| Formula | Symmetry | System | Functional | Remark | γ_surf [J/m2] | measured |
|---|---|---|---|---|---|---|
| Al3PtRhRu | Amm2, no. 38 | (010) facet, 8.3-Å-thick slab | DFT-LDA | doubtful: it includes the strain energy of another functional's geometry | 2.4 | - |
| CaSc2Zn9 | C2/m, no. 12 | (100) facet, 4.3-Å-thick slab | BLYP | doubtful: it includes the strain energy of another functional's geometry | 1.1 | - |
| Ta2WC3 | I4/mmm | (001) surface, 13.2 Å film | HSE03 | doubtful: it includes the strain energy of another functional's geometry | 1.4 | - |
| TiO2 | Pnma | (001) surface, 13.6 Å film | r2SCAN meta-GGA | - | 0.9 | TiO2 (rutile, P42/mnm): mean surface energy 2.2 J/m² (anhydrous surface) |
| TiIr2Ga | I4/mmm | (100) surface, 6.1 Å film | r2SCAN meta-GGA | - | 2.6 | - |
| TaNb10 | C2/m | (100) surface, 16.2 Å film | r2SCAN meta-GGA | - | 2.4 | - |
| GaBAs2 | P3m1 | (11-20) surface, 3.7 Å film | SCAN | doubtful: it includes the strain energy of another functional's geometry | 0.4 | - |
| Mg3Y3Zn2Al | P-62m | (10-10) surface, 6.6 Å film | HISS | doubtful: it includes the strain energy of another functional's geometry | 1.3 | - |